Simulation summary

Formula  System  Functional  Remark  Result
indium zinc oxide (amorphous, 1 In per 1 Zn)  O atom (bonded to 1 In and 2 Zn; 2.87 Å from the defect) at interstitial H (charge +1; as a hydroxyl; nearest metals In at 2.4 Å, Zn at 2.4 Å, In at 2.7 Å, Zn at 2.7 Å and In at 2.7 Å)  LAK on r2SCAN geometries  such values missed their lab check; a learned potential made the glass; the sign means little, as η is near 1  quadrupole coupling C_Q of ¹⁷O -3.60 MHz
amorphous In-Ga oxide (In:Ga = 3:1)  O atom (bonded to 3 In and 1 Ga; to 2 In and 2 Ga without the defect; 3.57 Å from the defect) at an O vacancy (charge 0; the missing O was bonded to 2 In and 2 Ga; nearest metals Ga at 1.7 Å, In at 2.3 Å, Ga at 2.4 Å, In at 2.5 Å and Ga at 3.5 Å)  HSE06 on r2SCAN geometries  such values missed their lab check; a learned potential made the glass; the structure isn't a minimum in HSE06; it may ionize in a larger cell  quadrupole coupling C_Q of ¹⁷O -3.29 MHz
amorphous Ga2O3  O atom (neighbours Ga at 1.88 Å (which has 4 O), Ga at 1.91 Å (4 O), Ga at 2.20 Å (5 O), Ga at 2.20 Å (6 O); 3.96 Å from the defect) at an O vacancy holding one H (charge +1; as H on metal; the missing O was bonded to 3 Ga; nearest metals Ga at 1.8 Å, Ga at 2.1 Å, Ga at 2.4 Å, Ga at 3.2 Å and Ga at 3.5 Å)  LAK on r2SCAN geometries  such values missed their lab check; a learned potential made the glass  quadrupole coupling C_Q of ¹⁷O -4.63 MHz; field-gradient asymmetry η 0.33
indium gallium oxide (amorphous, 1 In per 2 Ga)  O atom (bonded to 1 In and 2 Ga at 1.87 to 2.19 Å), defect-free quenched configuration #6  r2SCAN  such values missed their lab check; a learned potential made the glass  quadrupole coupling C_Q of ¹⁷O 5.02 MHz; field-gradient asymmetry η 0.63
In-Ga-Zn oxide (amorphous, 2:1:3 metal atomic ratio)  O atom (bonded to 3 In and 2 Zn; 2.65 Å from the defect) at an O vacancy holding one H (charge -1; as H on metal; the missing O was bonded to 1 In and 3 Zn; nearest metals In at 1.6 Å, Zn at 2.0 Å, Zn at 2.0 Å, Zn at 2.2 Å and Zn at 3.1 Å)  r2SCAN  such values missed their lab check; a learned potential made the glass; it may ionize in a larger cell; metals trap two of the electrons, and in HSE06 such forms are almost never as stable as charge +1  quadrupole coupling C_Q of ¹⁷O -2.54 MHz; field-gradient asymmetry η 0.21
In-Ga-Zn oxide (amorphous, 10:1:1 metal atomic ratio)  O atom (bonded to 3 In and 1 Zn; 2.46 Å from the defect) at an O vacancy (charge +2; the missing O was bonded to 3 In and 1 Zn; nearest metals In at 2.0 Å, Zn at 2.2 Å, In at 2.2 Å, In at 2.9 Å and Zn at 3.1 Å)  r2SCAN  such values missed their lab check; a learned potential made the glass; includes a lasting rearrangement of the glass  quadrupole coupling C_Q of ¹⁷O 3.44 MHz; field-gradient asymmetry η 0.89
amorphous Ga-Zn oxide (Ga:Zn = 2:1)  O atom (bonded to 3 Ga; to 2 Ga and 1 Zn without the defect; 2.40 Å from the defect) at an O vacancy (charge +2; the missing O was bonded to 2 Ga and 1 Zn; nearest metals Ga at 1.9 Å, Ga at 2.0 Å, Zn at 2.0 Å, Zn at 3.2 Å and Ga at 3.3 Å)  HSE06 on r2SCAN geometries  such values missed their lab check; a learned potential made the glass; includes a lasting rearrangement of the glass  quadrupole coupling C_Q of ¹⁷O 4.48 MHz
indium gallium oxide (amorphous, 1 In per 1 Ga)  O atom (bonded to 2 In and 1 Ga; 3.99 Å from the defect) at interstitial H (charge +1; as a hydroxyl; nearest metals In at 2.5 Å, Ga at 2.5 Å, Ga at 2.7 Å, Ga at 3.1 Å and Ga at 3.1 Å)  LAK on r2SCAN geometries  such values missed their lab check; a learned potential made the glass; includes a lasting rearrangement of the glass  quadrupole coupling C_Q of ¹⁷O 5.24 MHz
indium zinc oxide (amorphous, 1 In per 2 Zn)  O atom (bonded to 1 In and 3 Zn at 1.94 to 2.22 Å), defect-free quenched configuration #7  r2SCAN  such values missed their lab check; a learned potential made the glass  quadrupole coupling C_Q of ¹⁷O 3.87 MHz; field-gradient asymmetry η 0.36
In-Ga-Zn oxide (amorphous, 2:3:1 metal atomic ratio)  O atom (bonded to 2 Ga; 3.45 Å from the defect) at an O vacancy with one H 3.9 Å away (charge -1; as H on metal; the missing O was bonded to 1 In, 2 Ga and 1 Zn; the metals nearest to the vacant site are Zn at 1.5 Å, Ga at 1.8 Å, Ga at 2.1 Å, Zn at 2.6 Å and In at 3.6 Å)  HSE06 on r2SCAN geometries  such values missed their lab check; a learned potential made the glass; metals trap two of the electrons, and in HSE06 such forms are almost never as stable as charge +1  quadrupole coupling C_Q of ¹⁷O -5.33 MHz
In2O3 (amorphous)  O atom (bonded to 3 In at 2.03 to 2.17 Å), defect-free quenched configuration #7  r2SCAN  such values missed their lab check; a learned potential made the glass; the sign means little, as η is near 1  quadrupole coupling C_Q of ¹⁷O -3.28 MHz; field-gradient asymmetry η 0.95
indium zinc oxide (amorphous, 5 In per 1 Zn)  O atom (bonded to 3 In; to 4 In without the defect; 2.78 Å from the defect) at an O vacancy holding two H (charge 0; as two H on metals; the missing O was bonded to 2 In and 1 Zn; nearest metals Zn at 2.0 Å, In at 2.2 Å, In at 2.5 Å, Zn at 2.7 Å and In at 3.5 Å)  HSE06 on r2SCAN geometries  such values missed their lab check; a learned potential made the glass; includes a lasting rearrangement of the glass  quadrupole coupling C_Q of ¹⁷O 3.70 MHz